compound & case & functional & remark & result \\
\hline
bare Cu(111) slab & reaction [C5H7O2]* + HfI4 → I* + [C5H7O2]HfI3* at a full inhibitor layer of acetylacetone (enol) (bound by Hacac → C5H7O2* + ½ H2; 2.7 per nm²), in-plane cell area 1.48 nm², pressure of the gas 10 Pa & transition-state theory on optB88-vdW//r²SCAN+rVV10 & not checked against measurements; from a constrained structure, not a true saddle; the top may be a constrained point on the way into the layer; with estimated vibrations & Arrhenius parameter E$_{a}$ for the rate constant from the adsorbed state at 250 °C 0.33 eV; log10 of the rate constant from the adsorbed state in s⁻¹ at 250 °C 8.9; log10 of the reactive uptake coefficient at 250 °C -3.8 \\
methylated amorphous SiO$_{2}$ with 2.8 Si-CH$_{3}$/nm² and 1.4 OH/nm² (model of SiOCH) & reaction C5HF6O2* + H2 → Hhfac + H* at a full inhibitor layer of hexafluoroacetylacetone (enol) (bound by Hhfac + OH* → C5HO2F6* + H2O; 0.7 per nm²), in-plane cell area 1.45 nm², pressure of the gas 10 Pa & transition-state theory on rev-vdW-DF2//r²SCAN+rVV10 & r2SCAN+rVV10 missed its lab check on layers' densities and losses; one patch of a glass that a learned potential made; the slab may have a lower form & Arrhenius parameter E$_{a}$ for the rate constant from the adsorbed state at 250 °C 1.67 eV; log10 of the rate constant from the adsorbed state in s⁻¹ at 250 °C -7.3; log10 of the reverse rate constant in s⁻¹ at 250 °C 0.0; log10 of the reactive uptake coefficient at 250 °C -19.8 \\
bare Ru(0001) slab & reaction [C4H10O3P]* + MoCl5 → Cl* + [C4H10O3P]MoCl4* at a full inhibitor layer of butylphosphonic acid (bound by BuPO3H2 → PC4H10O3* + ½ H2; 5.7 per nm²), less one molecule per cell,, in-plane cell area 1.57 nm², pressure of the gas 10 Pa & transition-state theory on rev-vdW-DF2//r²SCAN+rVV10 & not checked against measurements; each molecule is taken to wait as the bound ion; from a constrained structure, not a true saddle; includes a rearrangement of the surface; the adsorbed precursor is ionized, so this holds only at about one per cell; the reference layer relaxed to a lower form; the top may be a constrained point on the way into the layer; with estimated vibrations & Arrhenius parameter E$_{a}$ for the rate constant from the adsorbed state at 400 °C 1.26 eV; log10 of the rate constant from the adsorbed state in s⁻¹ at 400 °C 2.7 \\
a-Ta$_{2}$O$_{5}$ with an OH site density of 4.7 sites/nm² & reaction O-H* + Hf(NMe2)4 → O-Hf(NMe2)3* + HNMe2 (Hf(NMe2)4 = tetrakis(dimethylamido)hafnium) at a full inhibitor layer of aniline (bound by aniline + OH* → C6H6N* + H2O; 3.9 per nm²), less one molecule per cell,, in-plane cell area 1.27 nm², pressure of the gas 10 Pa & transition-state theory on optB88-vdW//r²SCAN+rVV10 & not checked against measurements; from a constrained structure, not a true saddle; one patch of a glass that a learned potential made; the slab has a lower form; the top may be a constrained point on the way into the layer; with estimated vibrations & Arrhenius parameter E$_{a}$ for the rate constant from the adsorbed state at 250 °C 0.20 eV; log10 of the rate constant from the adsorbed state in s⁻¹ at 250 °C 6.5; log10 of the reverse rate constant in s⁻¹ at 250 °C 3.0; log10 of the reactive uptake coefficient at 250 °C -4.0 \\
bare TiN(100) & reaction MoCl5 → MoCl4* + Cl* at a full inhibitor layer of 1-hexyne (bound by BuCCH → C6H9* + ½ H2; 5.6 per nm²), less one molecule per cell,, 1.78 nm² cell, gas at 10 Pa & transition-state theory on rev-vdW-DF2//r²SCAN+rVV10 & not checked against measurements; from a constrained structure, not a true saddle; the adsorbed precursor is ionized, so this holds only at about one per cell; the inhibitors move aside, over an unknown barrier; the top may be a constrained point on the way into the layer; with estimated vibrations & Arrhenius parameter E$_{a}$ for the rate constant from the adsorbed state at 400 °C 0.63 eV; log10 of the rate constant from the adsorbed state in s⁻¹ at 400 °C 7.4 \\
hydroxylated (0001) surface of wurtzite ZnO with 5.6 bridging OH groups per nm² & reaction O-H* + Hf(NMe2)4 → O-Hf(NMe2)3* + HNMe2 (Hf(NMe2)4 = tetrakis(dimethylamido)hafnium), in-plane cell area 1.08 nm², pressure of the gas 10 Pa & transition-state theory on rev-vdW-DF2//r²SCAN+rVV10 & this method missed its lab check on sticking probabilities; crowded by its periodic images; includes a rearrangement of the surface; the polar slab has an unscreened field & Arrhenius parameter E$_{a}$ for the rate constant from the adsorbed state at 250 °C 0.31 eV; log10 of the rate constant from the adsorbed state in s⁻¹ at 250 °C 9.4 \\
amorphous Si$_{3}$N$_{4}$ with F and NH surface densities of 4.3 and 4.3 nm⁻², respectively & reaction N-H* + HfCp(NMe2)3 → N-Hf(C5H5)(NMe2)2* + HNMe2 (HfCp(NMe2)3 = (cyclopentadienyl)tris(dimethylamido)hafnium), in-plane cell area 1.16 nm², pressure of the gas 10 Pa & transition-state theory on optB88-vdW//r²SCAN+rVV10 & r2SCAN+rVV10 missed its lab check on sticking probabilities; crowded by its periodic images; its edge-sharing tetrahedra may be unusually reactive; one patch of a glass that a learned potential made; other bonds change too; the adsorbed molecule has a nearly broken bond; the slab has a lower form & Arrhenius parameter E$_{a}$ for the rate constant from the adsorbed state at 250 °C 0.61 eV; log10 of the rate constant from the adsorbed state in s⁻¹ at 250 °C 6.7 \\
a-TiO$_{2}$ with an OH site density of 4.1 sites/nm² & reaction OH* + Hacac → acac* + H2O (Hacac = acetylacetone (enol)), in-plane cell area 1.46 nm², pressure of the gas 10 Pa & transition-state theory on optB88-vdW//r²SCAN+rVV10 & r2SCAN+rVV10 missed its lab check on sticking probabilities; one patch of a glass that a learned potential made; with estimated vibrations & Arrhenius parameter E$_{a}$ for the rate constant from the adsorbed state at 250 °C 0.05 eV; log10 of the rate constant from the adsorbed state in s⁻¹ at 250 °C 12.4; log10 of the reverse rate constant in s⁻¹ at 250 °C 11.9; log10 of the reactive uptake coefficient at 250 °C -1.2 \\
bare Mo(110) slab & reaction Hf(NMe2)4 → C8H23HfN4* + H* (by C-H scission; Hf(NMe2)4 = tetrakis(dimethylamido)hafnium) at a full inhibitor layer of 3-hexyne (bound by hexyne → C6H9* + ½ H2; 3.3 per nm²), in-plane cell area 1.54 nm², pressure of the gas 10 Pa & transition-state theory on r²SCAN+rVV10 & not checked against measurements; with estimated vibrations & Arrhenius parameter E$_{a}$ for the rate constant from the adsorbed state at 250 °C 2.06 eV; log10(A / s⁻¹) for the reaction from the adsorbed state at 250 °C 9.1; log10 of the rate constant from the adsorbed state in s⁻¹ at 250 °C -10.7; log10 of the reactive uptake coefficient at 250 °C -23.5 \\
bare W(110) slab & reaction Mo(cht)(CO)3 → C10H7MoO3* + H* (by C-H scission; Mo(cht)(CO)3 = tricarbonyl(cycloheptatriene)molybdenum) at a full inhibitor layer of (dimethylamino)trimethylsilane (bound by SiMe3(NMe2) → SiC5H14N* + ½ H2; 2.0 per nm²), less one molecule per cell,, in-plane cell area 1.48 nm², pressure of the gas 10 Pa & transition-state theory on r²SCAN+rVV10 & not checked against measurements; an unconfirmed saddle; other bonds change too; with estimated vibrations & Arrhenius parameter E$_{a}$ for the rate constant from the adsorbed state at 250 °C 0.62 eV; log10(A / s⁻¹) for the reaction from the adsorbed state at 250 °C 13.1; log10 of the rate constant from the adsorbed state in s⁻¹ at 250 °C 7.1; log10 of the reverse rate constant in s⁻¹ at 250 °C 3.7; log10 of the reactive uptake coefficient at 250 °C 0.0 \\
hydroxylated m-ZrO$_{2}$($\bar{1}$11) with 4.5 bridging OH/nm² & reaction O-H* + SiMe2(NMe2)2 → O-SiMe2(NMe2)* + HNMe2 (SiMe2(NMe2)2 = bis(dimethylamino)dimethylsilane), in-plane cell area 1.33 nm², pressure of the gas 10 Pa & transition-state theory on HSE06-D3(BJ)//r²SCAN+rVV10 & r2SCAN+rVV10 missed its lab check on sticking probabilities; includes a rearrangement of the surface & Arrhenius parameter E$_{a}$ for the rate constant from the adsorbed state at 250 °C 1.07 eV; log10 of the rate constant from the adsorbed state in s⁻¹ at 250 °C 3.2 \\
a-HfO$_{2}$ with an OH site density of 6.7 sites/nm² & reaction O-H* + HfCp(NMe2)3 → O-Hf(C5H5)(NMe2)2* + HNMe2 (HfCp(NMe2)3 = (cyclopentadienyl)tris(dimethylamido)hafnium) at a full inhibitor layer of bis(dimethylamino)dimethylsilane (bound by SiMe2(NMe2)2 + H* → SiC4H12N* + C2H7N; 1.7 per nm²), less one molecule per cell,, in-plane cell area 1.19 nm², pressure of the gas 10 Pa & transition-state theory on HSE06-D3(BJ)//r²SCAN+rVV10 & not checked against measurements; from a constrained structure, not a true saddle; one patch of a glass that a learned potential made; with estimated vibrations & Arrhenius parameter E$_{a}$ for the rate constant from the adsorbed state at 250 °C 0.56 eV; log10 of the rate constant from the adsorbed state in s⁻¹ at 250 °C 2.7; log10 of the reverse rate constant in s⁻¹ at 250 °C 9.7; log10 of the reactive uptake coefficient at 250 °C -1.2 \\